Simulation summary

Calculations on Ba5Ag2AuO in Cmc21 with DFT (r2SCAN) yield a first-neighbor distance r(Ba–O) of 2.42 Å, a first-neighbor distance r(Ba–Au) of 3.21 Å and a first-neighbor distance r(Ba–Ag) of 3.48 Å.

With r2SCAN+U+rVV10, we obtain for FeSnF₆·6H₂O in R3̄ a first-neighbor distance r(O–H) of 0.97 Å, a first-neighbor distance r(H–F) of 1.74 Å, a first-neighbor distance r(Sn–F) of 1.97 Å and a first-neighbor distance r(Fe–O) of 2.11 Å.

Calculations on Mo₂Co₃Ir₃ in Amm2 with DFT (r2SCAN) yield a first-neighbor distance r(Mo–Ir) of 2.58 Å, a first-neighbor distance r(Mo–Co) of 2.59 Å and a first-neighbor distance r(Co–Ir) of 2.61 Å.

Calculations on Y₃Ni₂Si₂ in Immm with DFT (r2SCAN) yield a minimum Ni–Ni interatomic distance of 2.32 Å, a first-neighbor distance r(Ni–Si) of 2.32 Å, a first-neighbor distance r(Y–Ni) of 2.79 Å and a first-neighbor distance r(Y–Si) of 2.99 Å.